clean (100)-oriented TiN surface, reaction WF6 → WF5* + F* at a full inhibitor layer of butanethiol (bound by BuSH → C4H9S* + ½ H2; 5.6 per nm²), 1.78 nm² surface unit cell
functional: r2SCAN+rVV10
remark: an unconfirmed saddle; other bonds change too; the inhibitors move aside, over an unknown barrier; the reference layer relaxed to a lower form
reacting W-F distance at the transition state: 2.03 Å
reacting W-N distance at the transition state: 2.34 Å
reacting F-Ti distance at the transition state: 2.39 Å

single layer of 2H-WS2 in vacuum with two adjacent sulfur atoms missing from the same plane
functional: r2SCAN+rVV10
remark: not checked against measurements
binding energy (positive if they attract) (between neutral defects): 0.01 eV

gas-phase reaction SiBr3Cl → SiBr2Cl + Br
functional: r2SCAN+rVV10//PBE0-D3(BJ)
reaction enthalpy at 298 K: 360.6 kJ/mol

bare W(110), reaction Hf(NMe2)4 → C8H23HfN4* + H* (by C-H scission; Hf(NMe2)4 = tetrakis(dimethylamido)hafnium) at a full inhibitor layer of CF3COOH (bound by CF3COOH → C2OF3* + O* + ½ H2; 3.4 per nm²), less one molecule per cell,, 1.48 nm² cell
functional: r2SCAN+rVV10
remark: not checked against measurements; a product has no bond to the surface, and might desorb
reaction energy (from the separated reactants to the adsorbed products): -1.85 eV

scission of AlH(CH3)2I* into AlH(CH3)2* and I* on γ-TiAl(110) terminated by Al
functional: rev-vdW-DF2
remark: this method missed its lab check; an adsorbate has partly split; only an estimate, as no saddle converged
activation barrier from the adsorbed reactant: 0.23 eV

2×1-reconstructed Si(100) slab with both atoms of every dimer singly H-terminated, Cl atom (in ClMoO2; bonded to Mo) of the adsorbed product of the step Si-H* + MoO2Cl2 → Si-MoO2Cl* + HCl, at a coverage of 0.85/nm²
functional: r2SCAN on r2SCAN+rVV10 geometries
remark: the product may have lower forms; less sure, as electrons probably drifted into a level that the hole pulls down
Bader charge of Cl (with the core hole, counting its charge): 0.09 e
adsorbate's gain of Bader electrons with the core hole (which overstates the charge transfer): 0.44

bare TiN(100) versus amorphous SiO2 with 4.1 OH per nm², initial uptake of bis(cyclopentadienyl)dihydridomolybdenum after the inhibitor aniline (100 Pa; a layer with a one-molecule gap in each cell wherever it stays), precursor at 10 Pa
functional: transition-state theory on optB88-vdW//r2SCAN+rVV10 (no better than guessing on published processes)
remark: r2SCAN+rVV10 missed its lab check on sticking probabilities; first steps on ideal surfaces, not a film's selectivity; one patch of a glass that a learned potential made; the slab has a lower form; this approach missed its lab check on selectivity; uptake on SiO2 may be too high; uptake on TiN(100) is rough
log10 of the uptake rate on TiN(100) over that on SiO2 (350 °C): -24.8

zircon-type HfSiO4, Al(Si) defect, charge 0, spin 1/2, about Cs symmetry, nucleus: Hf with 8 O at 2.09 to 2.35 Å, 2.35 Å from the atom with the most spin
functional: DD-PBE0 on HSE06 geometries
remark: a lower, rearranged state exists
net spin on the atom (in its Voronoi cell): -0.009 electrons

OH adsorbed on bare β-Si3N4(0001), coverage 0.67 per nm², intact
functional: r2SCAN+rVV10
remark: the surface is metastable, as it has a lower form
net Bader charge on the adsorbate: -0.84 e
vacuum level shift on adsorption: 0.19 eV
magnitude of the adsorbate's Hirshfeld spin moment: 0.01 μB

clean (0001) surface of ruthenium, C atom (bonded to 2 H, C and S) of intact adsorbed HexSH, at a coverage of 0.99/nm²
functional: r2SCAN ΔSCF on r2SCAN+rVV10 geometries
remark: its lab check passed, but had no case like this; at best metastable, as a reacted form is lower
core-level C 1s binding energy (from the Fermi level, calibrated to one measured line): 284.96 eV

ferroelectric LiTaO3 in R3c, #161, Mo(i) defect
functional: HSE06
remark: a lower state may be missing; less sure for a partly filled d or f shell; the host's gap is unsure; the guest may have taken a host atom's site; this method missed its lab check
transition level above valence band (+5/+4): 2.65 eV
transition level below conduction band (+5/+4): 2.84 eV
transition level above valence band (+4/+3): 3.05 eV
transition level below conduction band (+4/+3): 2.43 eV
transition level above valence band (+3/+2): 4.21 eV
transition level below conduction band (+3/+2): 1.28 eV

SiH3N(CH3)2* → SiH2N(CH3)2* + H* on the Si-terminated Mo5Si3(110) surface
functional: rev-vdW-DF2
remark: this method missed its lab check; no saddle was found on the path
energy of the proposed path's top above the adsorbed reactant: 0.00 eV
energy of the proposed path's top relative to the gas-phase reactant: -1.50 eV